Sc₃In₂GaN₆ (P2/m, No. 10) | r²SCAN (remark: doubtful: it includes the strain energy of another functional's geometry) | energy of mixing from ScInN2 and ScGaN2 in the P2/m structure 26.10 meV/atom